Simulation summary

crystal  space group  case  functional  bulk modulus [GPa]  expt.
chalcopyrite CuGaTe2  -  on the lattice of CuAlTe2  PET-OMAD-S (machine-learned potential)  53  unstrained CuGaTe2 (chalcopyrite, I-42d): bulk modulus = 44 GPa
ZrSe2  Pca2_1  -  r²SCAN+D3(BJ)  81  -